{"compound": "tetragonal GeO2 (110) with a rutile RuO2 (100) overlayer, lattice match 2", "method": "r2SCAN+rVV10", "remark": "this method failed a lab check: work of separation", "separation work [J m-2]": 0.392}
{"compound": "Fm-3m SrF2(110) on Pbam PbZrO3(001)", "method": "r2SCAN+rVV10", "separation work [J m-2]": 0.931, "minimum distance across the interface d_min [Å]": 2.27, "dipole potential step across the interface [eV]": -1.26}
{"compound": "P42/mnm RuO2(110) on P6422 TaSi2(10-10)", "method": "r2SCAN+rVV10", "separation work [J m-2]": 3.77, "minimum distance across the interface d_min [Å]": 1.67, "V_CPD [eV]": 1.68}
{"compound": "hexagonal GaN (10-10) with a tetragonal TiAl3 (112) overlayer, lattice match 2", "method": "r2SCAN+rVV10", "remark": "this method failed a lab check: work of separation", "separation work [J m-2]": 2.42}